Calculations on the tetragonal Y2BiO2(001)/orthorhombic Cs2Se3(010) contact with r2SCAN+rVV10 with HSE06 band edges (remark: this method failed a lab check: a barrier's change between two metals on one substrate) yield an n-type Schottky barrier of 0.87 eV and a p-type Schottky barrier of 0.77 eV. With r2SCAN+rVV10, we obtain for cubic GaAs(110) on cubic Ge(110) a separation work of 2.10 J m⁻², a d_min across the interface of 2.44 angstrom and an interface dipole of -0.14 eV.